Computed values

DFT (r2SCAN) run on Ag₂SiTe₃ (space group Cm), Pb_{Ag} defect, 1-in-12 replacement finished: substitution energy E_sub = 0.51 eV
hybrid DFT (HSE06) run on Ni₂AgIn (space group P3̄m1), Mg_{In} defect (6-fold site), 1-in-9 replacement (remark: doubtful: it includes the strain energy of another functional's geometry) finished: substitution energy E_sub = 0.37 eV